DFT results

rVV10 run on galena (lead monosulfide), -1.5% uniaxial strain along [110] finished: energy relative to the unstrained cell = 1.185 meV/atom, uniaxial stress, positive in tension = -0.921 GPa
PET-OMat-S (machine-learned potential) run on Zn2Rh3Sb (P-3m1, #164), +1% uniaxial strain along [11-20] finished: energy relative to the unstrained cell = 0.612 meV/atom, uniaxial stress, positive in tension = 1.363 GPa
r2SCAN run on In2AlAsSb2 (P3m1), +2% biaxial strain in the (0001) plane finished: energy relative to the unstrained cell = 7.917 meV/atom, mean in-plane stress, positive in tension = 1.986 GPa
r²SCAN+D3(BJ) run on Sn2TiSe6 (C2/m, #12), -1.2% uniaxial strain along [010] finished: energy relative to the unstrained cell = 1.252 meV/atom, uniaxial stress, positive in tension = -1.258 GPa